According to r2SCAN meta-GGA, a neutral S vacancy (site 2 of 5) in a sheet of Sn4GeS5Se5 (periodic cell with 30 atoms) has a distance between the outermost atomic planes of 3.947 Å, an avg. 1NN radial relaxation around the defect (+ outward, − inward) of 0.130 Å and a maximum host-atom displacement of 0.888 Å.
According to r2SCAN meta-GGA, As at the S position (site 2 of 2) in a sheet of Mo3S2Se4 (x_As = 16.7%) has a distance between the outermost atomic planes of 3.373 Å, an average distance from the dopant site to its 3 nearest neighbors of 2.508 Å and a per-atom area change ΔA/A_0 of 1.316 %.
According to r2SCAN meta-GGA, a neutral Mo antisite on the W site in a sheet of MoWSeTe3 (periodic cell with 36 atoms) has a distance between the outermost atomic planes of 3.664 Å, an avg. 1NN radial relaxation around the defect (+ outward, − inward) of 0.001 Å and a maximum host-atom displacement of 0.006 Å.
According to DFT (PBEsol), a neutral S vacancy (site 2 of 3) in a sheet of Nb2MnS6 (periodic cell with 27 atoms) (remark: not the ground state) has a distance between the outermost atomic planes of 3.667 Å, an avg. 1NN radial relaxation around the defect (+ outward, − inward) of 0.095 Å and a maximum host-atom displacement of 0.318 Å.
At the DFT (PBEsol) level, a slab model of the (100) surface of TlHF2 (thickness: approx. 9 Å, indexing: ordered cell, substitution: Br for outermost F) shows a distance between the outermost atomic planes of 9.389 Å and a nearest-neighbor distance between a substituted site and the rest of the film of 1.893 Å.
At the r2SCAN meta-GGA level, a neutral Se vacancy (next to 1 Pt and 2 Sn) in a sheet of Pt2Sn2TiSe10 (periodic cell with 30 atoms) shows a distance between the outermost atomic planes of 3.376 Å, an avg. 1NN radial relaxation around the defect (+ outward, − inward) of 0.162 Å and a maximum host-atom displacement of 0.225 Å.
According to HSE06+D3, a 2D slab of rhombohedral Sr2TeBr2 in R-3m (2L) (remark: doubtful: the cell may not be fully relaxed) has a distance between the outermost atomic planes of 16.88 Å and an average interlayer distance d of 9.976 Å.
According to r2SCAN meta-GGA, a neutral As vacancy in a sheet of AsSe2 (periodic cell with 30 atoms) has a distance between the outermost atomic planes of 3.284 Å and a maximum host-atom displacement of 0.448 Å.
According to DFT (PBEsol), Se at the Cl position in a sheet of ZrBrCl (x_Se = 8.33%) has a distance between the outermost atomic planes of 3.786 Å, an average distance from the dopant site to its 3 nearest neighbors of 2.632 Å and a per-atom area change ΔA/A_0 of 1.410 %.
According to HSE06 hybrid DFT, a neutral S vacancy (site 2 of 5) in a sheet of WMo2S5Te (27-atom cell) has a distance between the outermost atomic planes of 3.524 Å, an avg. 1NN radial relaxation around the defect (+ outward, − inward) of -0.021 Å and a maximum host-atom displacement of 0.069 Å.
According to r2SCAN meta-GGA, a neutral Pt vacancy (next to 3 Se and 3 Te) in a sheet of Pt3Se4Te2 (27-atom cell) has a distance between the outermost atomic planes of 3.126 Å, an avg. 1NN radial relaxation around the defect (+ outward, − inward) of -0.226 Å and a maximum host-atom displacement of 2.159 Å.
At the DFT (PBEsol) level, a neutral Mo vacancy (next to 3 Se and 3 Te) in a sheet of ZrMo2Se4Te2 (27-atom cell) shows a distance between the outermost atomic planes of 3.970 Å, an avg. 1NN radial relaxation around the defect (+ outward, − inward) of -0.092 Å and a maximum host-atom displacement of 0.634 Å.
At the r2SCAN meta-GGA level, a neutral Rh antisite on the Te site in a sheet of GeRhTe3 (periodic cell with 30 atoms) shows a distance between the outermost atomic planes of 3.319 Å, an avg. 1NN radial relaxation around the defect (+ outward, − inward) of -0.067 Å and a maximum host-atom displacement of 0.298 Å.
At the HSE06 hybrid DFT level, a neutral W vacancy in a sheet of MoWS2Te2 (periodic cell with 36 atoms) shows a distance between the outermost atomic planes of 3.509 Å, an avg. 1NN radial relaxation around the defect (+ outward, − inward) of 0.012 Å and a maximum host-atom displacement of 0.260 Å.
At the r2SCAN meta-GGA level, N at the O position in a sheet of Sn2CdO2Br2 (x_N = 16.7%) shows a distance between the outermost atomic planes of 4.059 Å, an average distance from the dopant site to its 4 nearest neighbors of 2.193 Å and a per-atom area change ΔA/A_0 of 0.037 %.
According to DFT (PBEsol), a neutral Se-on-Sn antisite in a sheet of MnSnSe4 (36-atom cell) has a distance between the outermost atomic planes of 3.058 Å, an avg. 1NN radial relaxation around the defect (+ outward, − inward) of -0.072 Å and a maximum host-atom displacement of 0.084 Å.